DFT results

AgBaCrSe3 [#11]; r2SCAN; E_f -1.1 eV per atom
Li2NbBr6 [R-3]; r²SCAN+rVV10; conduction-band density-of-states effective mass 2.1 mₑ; N_c at 300 K 7.6e+19 cm^-3; energy separation to the next conduction band of the same spin 0.10 eV; exchange splitting between the conduction band minima of the two spin channels 0.49 eV; hole mass 3.6 mₑ; DOS effective mass m*_DOS (holes) 3.5 mₑ